the third transition state in the aqueous cleavage of the Si-N bond of SiF3-NHSiH3 (a cluster model of silicon nitride) by acid hydrolysis with H3O⁺, 1 further explicit water, etchant at 1 mol/L, associative path; at this point: Si-N breaks and 2 H transfers / B3LYP-D4/C-PCM / silicon–nitrogen separation along the bond to the leaving group: 2.960 Å / unsigned wavenumber of the imaginary mode: 97 cm-1
a-In–Ga–Zn–O with cation ratio In:Ga:Zn = 3:1:2, O atom (neighbours Ga at 1.85 Å (which has 3 O), Zn at 1.95 Å (4 O), In at 2.08 Å (5 O); 3.04 Å from the defect) at an O vacancy with one H 2.2 Å away (charge 0; as H on metal; the missing O was bonded to 2 In and 1 Ga; the metals nearest to the vacant site are Ga at 1.7 Å, In at 2.0 Å, In at 2.4 Å, Ga at 3.4 Å and Zn at 3.5 Å) / LAK on r2SCAN geometries (remark: a learned potential made the glass; this form is never the stable one in HSE06) / s-like net spin within the atom's PAW radius: 0.006 electrons / p-orbital spin population in the atom's PAW sphere: 0.046 electrons
NbSi2 (space group P6222, hexagonal), magnesium-on-niobium substitution (MgNb), chemical potentials bounded by the elemental phases or spontaneous vacancy formation, competing compounds not considered / r2SCAN meta-GGA (remark: not checked against measurements) / solution energy of Mg under Nb-rich conditions, relative to bulk Mg: 3.01 eV / solution energy of Mg under Si-rich conditions, relative to bulk Mg: 1.40 eV
Zn2SnO4 (P4122) with 3.12% of the O sites occupied by H (1.5×10²¹ cm⁻³), neutral dopants in a periodic supercell, site with 3 Zn and 1 Sn neighbours, lattice fixed at the undoped host's r2SCAN values, site symmetry 1, without spin-orbit coupling / HSE06 on r2SCAN geometries (remark: this method missed its lab check; the Fermi level is uncertain) / EF − E_VBM: 4.484 eV / optical band gap widening: 1.257 eV